{"formula": "cubic HgRh2Se4", "sg": "#227", "xc": "HSE06", "calculated least direct gap [eV]": 1.17, "calculated band gap with spin-orbit coupling [eV]": 0.81}
{"formula": "monoclinic DyPt3Si2", "sg": "#12", "xc": "r2SCAN", "remark": "4f moments left out", "net moment [μB per atom]": 0.0}
{"formula": "monoclinic GdHg23Cd8PS31", "sg": "#8", "xc": "r²SCAN+rVV10", "energy of formation [eV per atom]": -0.4}
{"formula": "monoclinic Ga3AsS3", "sg": "#8", "xc": "r²SCAN+rVV10", "shear modulus [GPa]": 31, "Young's modulus [GPa]": 78}
{"formula": "BiAl(BO3)2", "sg": "R-3", "xc": "r²SCANh", "net moment [μB per atom]": 0.0}
{"formula": "tetragonal NaLiCd2Al2F12", "sg": "#142", "xc": "r²SCAN+rVV10", "energy of formation [eV per atom]": -3.2}
{"formula": "orthorhombic Sr6Bi3O", "sg": "#42", "xc": "r2SCAN", "energy of formation [eV per atom]": -1.5}
{"formula": "GeSi", "sg": "R-3m", "xc": "HSE06", "calculated least direct gap [eV]": 1.32, "calculated band gap with spin-orbit coupling [eV]": 0.76, "measured": "Si0.5Ge0.5 (alloy, amorphous): optical gap = 1.43 eV (film, hydrogenated a-Si,Ge:H, about 50 at.% Ge, magnetron sputtered, Tauc plot)"}